Within r2SCAN meta-GGA, a disordered solid solution of AgGa(S0.104Se0.896)2 (I-42d, no. 122) is found to have an alloy mixing energy E_mix of 1.9 meV per atom, an interaction parameter Ω of 0.040 eV per shared site, a mass per unit volume of 5.52 g/cc and a volume in excess of the Vegard's law prediction of -0.1 %.
A disordered solid solution of LaIn0.625Sc0.375O3 (Pnma, no. 62) was studied in r2SCAN meta-GGA, where its alloy mixing energy E_mix equals 1.0 meV per atom, its interaction parameter Ω equals 0.021 eV per shared site, its mass per unit volume equals 6.63 g/cc and its volume in excess of the Vegard's law prediction equals 0.0 %.